DFT results

According to r²SCAN, La3Zn4Ge2 (C2/m) has a bulk modulus K of 69 GPa.
At the r²SCAN level, TaNi2Zn (P4/mmm) shows a bulk modulus K of 193 GPa.
According to r²SCAN, Ba2Ir2Ge2B (C2/m) has a bulk modulus K of 62 GPa.
According to r²SCAN, Ca7Ge2NbN9 (P21/m) has a bulk modulus K of 99 GPa.
According to r²SCAN, Ca3Au5 (P-62m) has a bulk modulus K of 68 GPa.
At the r2SCAN+U level, Ba2FeIrO6 (P-3m1) shows a bulk modulus K of 143 GPa.
At the r²SCAN level, Mn3CuAl4 (Pmmm) shows a bulk modulus K of 100 GPa.
According to r²SCAN, Sr2AuSi3 (Fmmm) has a bulk modulus K of 70 GPa.
According to r2SCAN+U, PtCr2O6 (Pnnm) has a bulk modulus K of 167 GPa.
At the r²SCAN level, CaAuAl4Ge2 (R-3m) shows a bulk modulus K of 76 GPa.
According to r²SCAN, Co3IrAl4 (P4/mmm) has a bulk modulus K of 200 GPa.
At the r²SCAN level, antifluorite Na2S shows a bulk modulus K of 31 GPa. As measured, it has a bulk modulus of 49.4 GPa (antifluorite).
According to r²SCAN, Sr2NiPtAl4 (Amm2) has a bulk modulus K of 62 GPa.
According to r²SCAN, ScPd7 (Fm-3m) has a bulk modulus K of 173 GPa.
According to r²SCAN, La6MgZn (I4/mmm) has a bulk modulus K of 31 GPa.
At the r²SCAN level, LaAuIn (P-62m) shows a bulk modulus K of 78 GPa.